CCHCHCC(CHC)CHO(ads) on Ru(10-15) | rev-vdW-DF2 (remark: this method missed its lab check) | reaction energy to form it from the gases CH4, H2O and H2 7.36 eV